DFT results

orthorhombic ordered Ta1.5Nb1.5Pb (Pmm2) / MACE-MPA-0 (machine-learned potential) / formation enthalpy 0.16 eV per atom
rhombohedral AsScSe2Te (R3m) / PBE+D3(BJ) / ρ 5.613 g/cm³ / nearest-neighbor distance averaged over all atoms 2.716 Å / a 3.861 Å / unit-cell edge length c 27.86 Å / average nearest-neighbor distance at the 6-coordinate As site 2.762 Å
Rb2BaZnF6 (P4/mmm) / DFT (PBEsol) / volume per atom 20.4 Å3/atom
Cu3Au-type MnPd3 / DFT (r2SCAN) / electronic density of states near the Fermi level (within about 0.2 eV) 0.780 states/eV per atom / Fermi velocity averaged over the Fermi surface 3.986 10⁵ m/s / spin polarisation near the Fermi level -35.06 % / largest on-site spin moment 4.180 Bohr magnetons [lab value: MnPd3 (long-period Cu3Au-type superlattice, I4/mmm): ordered moment = 4.1 μB (powder, for Mn, neutron diffraction)]
K2CaH2Br2 (P4/mmm) / HSE03 / theoretical E_g (direct) 4.519 eV
CuAlGeSe4 (I-4), +2% biaxial strain in the (100) plane, other dimensions held / DFT (PBEsol) / nearest-neighbor distance averaged over all atoms 2.418 Å / min. Ge–1NN distance 2.413 Å / longest center-to-vertex distance in the Ge coordination polyhedron 2.416 Å
rhombohedral BiNaTe2 (R3m) / DFT (PBEsol) / ρ 5.062 g/cm³ / nearest-neighbor distance averaged over all atoms 2.934 Å / a 5.247 Å / unit-cell edge length c 20.11 Å / average nearest-neighbor distance at the 4-coordinate Na site 3.067 Å
orthorhombic MoO9W2 (Cmmm), +2% biaxial strain in the (010) plane / DFT (PBE) / theoretical E_g (direct) 0.932 eV
monoclinic ordered Ga0.5Al0.5N (Cm), +2% biaxial strain in the (010) plane / CHGNet 0.3.0 (machine-learned potential) / volume per atom 11.4 Å3/atom
KLaTi2O6 (P4/mmm), P4/mmm order with 67% unlike pairs / DFT (LDA) / volume per atom 11.5 Å3/atom
trigonal ordered Sn0.125Si0.875C (P3m1), +0.8% biaxial strain in the (0001) plane / HSE06@PBE / theoretical band gap E_g 1.88 eV
rhombohedral Al3O6Y (R3) / DFT (PBEsol) / volume per atom 9.7 Å3/atom
rhombohedral HfO3Zn (R3c) / TPSS / formation enthalpy -2.68 eV per atom
monoclinic MoSi6TaV (P2), -1.2% biaxial strain in the (001) plane / AM05 / theoretical band gap E_g 0.00 eV
tetragonal Au2Sn5 (I4/mmm), at 8 GPa / DFT (PBE) / a 3.348 Å / unit-cell edge length c 27.81 Å / ρ 10.52 g/cm³ / nearest-neighbor distance averaged over all atoms 3.030 Å / average nearest-neighbor distance at the 12-coordinate Sn site 3.212 Å
trigonal Al3IrNiRh (P3m1) / DFT (LDA) / electronic density of states near the Fermi level (within about 0.2 eV) 0.523 states/eV per atom